Calculated properties

1. Al3AsPSb in Cm: HSE06 hybrid DFT calculated minimum direct energy gap 1.493 eV
2. AgCdNaS4Si in I-4, in the unit cell of AgCuCdSiS4: AM05 calculated minimum direct energy gap 1.811 eV
3. S3Se3SnZr2 in P3m1: HSE06+D3(BJ) calculated minimum direct energy gap 1.907 eV, isotropic shear modulus μ (Hill approximation) 29.40 GPa, polycrystalline Young's modulus (Hill) 71.97 GPa, stiffness matrix element C11 136.8 GPa, stiffness matrix element C12 30.40 GPa, stiffness matrix element C13 13.10 GPa
4. Al3P2As in Imm2: B1WC calculated minimum direct energy gap 2.333 eV
5. AlF6LiRb2 in P-3m1, biaxial ε∥ = -3%, (11-20) plane: DD-PBE0+SOC calculated minimum direct energy gap 13.32 eV
6. CdInPTe in R3m: PBE0 calculated minimum direct energy gap 0.980 eV
7. Ba2PbSSe3Sn in Pm, under uniaxial strain of -1% in the [001] direction: DD-r2SCANH calculated minimum direct energy gap 2.148 eV
8. As4Te5 in P21/m: HSE06+D3(BJ) calculated minimum direct energy gap 1.160 eV